Computed values

At the DD-RSH-CAM level, a potassium interstitial defect in α-arsenic triselenide (remark: this charge state isn't settled) shows a nearest-neighbour K–Se distance, charge state +1 of 2.94 Å and a nearest-neighbour K–Se distance, charge state -1 of 2.87 Å.